First-principles data

Crystal & Space group & Functional & Calculated VBM–CBM gap [eV] \\
\hline
ZnCaSi$_2$N$_4$ & I$\bar{4}$, tetragonal & DFT-r2SCAN & 3.21 \\
Ru$_4$Co$_2$Ge$_2$Si & Amm2, orthorhombic & PBEsol+DMFT & 0.00 \\